First-principles data

H-transfer step from adsorbed CCHCHCHCCH$_{2}$CH$_{2}$CO to the Rh(111) surface, CCHCHCHCCH$_{2}$CH$_{2}$CO* → CCHCHCHCCHCH$_{2}$CO* + H* | harmonic transition-state theory on r2SCAN+rVV10//rev-vdW-DF2 (remark: the same calculation in rev-vdW-DF2 missed its lab check on barriers; the slab's lower magnetic state isn't used) | log10(k$_{1}$/s⁻¹), forward step, T = 200 °C 7.9 | log10(k$_{1}$/s⁻¹), forward step, T = 300 °C 8.9 | log10(k$_{1}$/s⁻¹), forward step, T = 400 °C 9.5 | log10 of the reverse reaction rate per site in s⁻¹ at unit coverages and 300 °C 5.9
H-transfer step from adsorbed CH$_{3}$CH$_{2}$CH$_{2}$ to the Mo(111) surface, CH$_{3}$CH$_{2}$CH$_{2}$* → CH$_{3}$CHCH$_{2}$* + H* | harmonic transition-state theory on rev-vdW-DF2 (remark: this method missed its lab check on barriers) | log10(k$_{1}$/s⁻¹), forward step, T = 200 °C 9.8 | log10(k$_{1}$/s⁻¹), forward step, T = 300 °C 10.3 | log10(k$_{1}$/s⁻¹), forward step, T = 400 °C 10.7 | log10 of the reverse reaction rate per site in s⁻¹ at unit coverages and 300 °C 6.1